Computed values

Crystal, Symmetry, Case, Method, Remark, Result
SrBiO3, "R3, rhombohedral", n-type conduction, HSE06+SOC, -, thermopower at 300 K for a doping level of 1e+18 cm⁻³ -733 μV K⁻¹; thermopower at 300 K for a doping level of 1e+19 cm⁻³ -535 μV K⁻¹; thermopower at 300 K for a doping level of 1e+20 cm⁻³ -337 μV K⁻¹; thermopower at 300 K for a doping level of 1e+21 cm⁻³ -149 μV K⁻¹
SrIn, "Fdd2, orthorhombic", n-type conduction, HSE06+SOC, -, thermopower at 300 K for a doping level of 1e+18 cm⁻³ -41 μV K⁻¹; thermopower at 300 K for a doping level of 1e+19 cm⁻³ -42 μV K⁻¹; thermopower at 300 K for a doping level of 1e+20 cm⁻³ -51 μV K⁻¹; thermopower at 300 K for a doping level of 1e+21 cm⁻³ -41 μV K⁻¹
SrUO4, R-3m, electrons, HSE06+SOC, "The electrons are so heavy that they may hop rather than move in bands, which the calculation assumes", thermopower at 300 K for a doping level of 1e+18 cm⁻³ -812 μV K⁻¹; thermopower at 300 K for a doping level of 1e+19 cm⁻³ -614 μV K⁻¹; thermopower at 300 K for a doping level of 1e+20 cm⁻³ -416 μV K⁻¹; thermopower at 300 K for a doping level of 1e+21 cm⁻³ -219 μV K⁻¹
BaWTeO5F2, "P21/c, monoclinic", hole carriers, r2SCAN+SOC, -, thermopower at 300 K for a doping level of 1e+18 cm⁻³ 619 μV K⁻¹; thermopower at 300 K for a doping level of 1e+19 cm⁻³ 421 μV K⁻¹; thermopower at 300 K for a doping level of 1e+20 cm⁻³ 228 μV K⁻¹; thermopower at 300 K for a doping level of 1e+21 cm⁻³ 57 μV K⁻¹
YbCdSn, "P-62m, hexagonal", n-type conduction, r2SCAN+SOC, "The undoped crystal's own electrons and holes change the coefficient by 10 μV/K or more up to 10²⁰ per cm³ at 300 K, up to 10²¹ at 600 K and up to 10²¹ at 900 K, and the second set's often at heavier doping and lower temperature too. Those values hang on the overlap, and on giving electrons and holes the same relaxation time. r2SCAN can close a real gap", thermopower at 300 K for a doping level of 1e+18 cm⁻³ -144 μV K⁻¹; thermopower at 300 K for a doping level of 1e+19 cm⁻³ -144 μV K⁻¹; thermopower at 300 K for a doping level of 1e+20 cm⁻³ -142 μV K⁻¹; thermopower at 300 K for a doping level of 1e+21 cm⁻³ -91 μV K⁻¹
La2AuAs2O, C2/m, electrons, r2SCAN+SOC, "The undoped crystal's own electrons and holes change the coefficient by 10 μV/K or more up to 10¹⁹ per cm³ at 300 K, up to 10²⁰ at 600 K and up to 10²⁰ at 900 K, and the second set's often at heavier doping and lower temperature too. Those values hang on the gap, and on giving electrons and holes the same relaxation time. r2SCAN usually makes a gap too narrow. HSE06 gives these bands a gap of 0.27 eV", thermopower at 300 K for a doping level of 1e+18 cm⁻³ -157 μV K⁻¹; thermopower at 300 K for a doping level of 1e+19 cm⁻³ -268 μV K⁻¹; thermopower at 300 K for a doping level of 1e+20 cm⁻³ -130 μV K⁻¹; thermopower at 300 K for a doping level of 1e+21 cm⁻³ -36 μV K⁻¹
SrCa6O(PO4)4, "R-3m, rhombohedral", hole carriers, r2SCAN+SOC, "The holes are so heavy that they may hop rather than move in bands, which the calculation assumes", thermopower at 300 K for a doping level of 1e+18 cm⁻³ 809 μV K⁻¹; thermopower at 300 K for a doping level of 1e+19 cm⁻³ 610 μV K⁻¹; thermopower at 300 K for a doping level of 1e+20 cm⁻³ 411 μV K⁻¹; thermopower at 300 K for a doping level of 1e+21 cm⁻³ 206 μV K⁻¹
Li4Sr3Ge2N6, "C2/m, monoclinic", hole carriers, HSE06+SOC, -, thermopower at 300 K for a doping level of 1e+18 cm⁻³ 601 μV K⁻¹; thermopower at 300 K for a doping level of 1e+19 cm⁻³ 403 μV K⁻¹; thermopower at 300 K for a doping level of 1e+20 cm⁻³ 208 μV K⁻¹; thermopower at 300 K for a doping level of 1e+21 cm⁻³ 55 μV K⁻¹
PbZrO3, "Pnma, orthorhombic", hole carriers, r2SCAN+SOC, -, thermopower at 300 K for a doping level of 1e+18 cm⁻³ 591 μV K⁻¹; thermopower at 300 K for a doping level of 1e+19 cm⁻³ 394 μV K⁻¹; thermopower at 300 K for a doping level of 1e+20 cm⁻³ 207 μV K⁻¹; thermopower at 300 K for a doping level of 1e+21 cm⁻³ 70 μV K⁻¹
Hg2SnSe4, "I-4, tetragonal", n-type conduction, r2SCAN+SOC, "The undoped crystal's own electrons and holes change the coefficient by 10 μV/K or more up to 10¹⁸ per cm³ at 900 K, and the second set's often at heavier doping and lower temperature too. Those values hang on the gap, and on giving electrons and holes the same relaxation time. r2SCAN usually makes a gap too narrow. HSE06 gives these bands a gap of 0.91 eV", thermopower at 300 K for a doping level of 1e+18 cm⁻³ -182 μV K⁻¹; thermopower at 300 K for a doping level of 1e+19 cm⁻³ -61 μV K⁻¹
Ba4BiInO8, "Cmmm, orthorhombic", n-type conduction, r2SCAN+SOC, -, thermopower at 300 K for a doping level of 1e+18 cm⁻³ -424 μV K⁻¹; thermopower at 300 K for a doping level of 1e+19 cm⁻³ -232 μV K⁻¹; thermopower at 300 K for a doping level of 1e+20 cm⁻³ -80 μV K⁻¹; thermopower at 300 K for a doping level of 1e+21 cm⁻³ -29 μV K⁻¹
CdPtF6, "R-3, rhombohedral", hole carriers, HSE06+SOC, "The holes are so heavy that they may hop rather than move in bands, which the calculation assumes", thermopower at 300 K for a doping level of 1e+18 cm⁻³ 822 μV K⁻¹; thermopower at 300 K for a doping level of 1e+19 cm⁻³ 624 μV K⁻¹; thermopower at 300 K for a doping level of 1e+20 cm⁻³ 426 μV K⁻¹; thermopower at 300 K for a doping level of 1e+21 cm⁻³ 229 μV K⁻¹